DFT-r2SCAN run on HfPdPr2O7 (Imma) finished: heat of formation = -2.89 eV/atom
r²SCAN+rVV10 run on In3Pt2 (P-3m1) finished: bulk modulus K = 135 GPa
DFT-HSE06 run on Bi2Ba4Se (I-42d) finished: theoretical band-gap energy = 1.32 eV
DD-RSH-CAM with spin-orbit coupling run on ordered Ge0.25Si0.75C (P63mc) finished: theoretical excess of the smallest direct bandgap over the fundamental bandgap at the DD-RSH-CAM level = 0.00 eV
DFT-r2SCAN run on Al4Mg19Ca6 (F-43m) finished: average volume per atom = 25.0 Å^3/atom
DFT-r2SCAN run on molybdenum diarsenide (MoAs2) (C2/m), (20-1)-oriented surface finished: r2SCAN-calculated hydrogen adsorption energy ΔE_H = 0.05 eV, adsorption energy of OH calculated with the r²SCAN functional = 0.36 eV, ΔE(H*) − ΔE(OH*) computed with r2SCAN = -0.31 eV
r²SCAN+rVV10 run on RaCO3 (Pmmn), (101) surface finished: surface energy = 0.57 J/m²
DFT-r2SCAN run on Y10Ge5Sb (Amm2) finished: bulk modulus K = 74 GPa
r²SCAN+rVV10 run on Cu2BeSiTe4 (I-4) finished: volumetric mass density = 5.66 g/cc, formation energy ΔE_cp relative to the most competing phases = 7 meV/atom, energy of cohesion = 3.55 eV/atom
DFT-r2SCAN run on Ru5WTi2B2 (P4/mbm), (311)-oriented surface finished: surface energy = 3.02 J/m²
DFT-r2SCAN run on La2Ti3O9 (P-3c1) finished: bulk modulus K = 191 GPa
r²SCAN+U run on Cu16BiCa7O32 (P-4) finished: net magnetic moment μ = 0.00 μB per atom
DFT-HSE06 run on YLiO2 (P63/mmc) finished: theoretical minimum direct band gap = 4.89 eV, theoretical band gap including spin-orbit coupling = 4.86 eV, volumetric mass density = 3.56 g/cc, formation energy ΔE_cp relative to the most competing phases = 100 meV/atom [lab value: YLiO2 (phase not stated): density 4.12 g/cm³]
r²SCAN+rVV10 run on Zn3BaS4 (P3121), (10-12)-oriented surface finished: surface energy = 0.73 J/m²
DFT-r2SCAN run on Pt7IrMo (Fmm2) finished: average volume per atom = 15.1 Å^3/atom
DFT-r2SCAN run on AlLiC (Pnma) finished: volumetric mass density = 2.54 g/cc, formation energy ΔE_cp relative to the most competing phases = -60 meV/atom, energy of cohesion = 4.49 eV/atom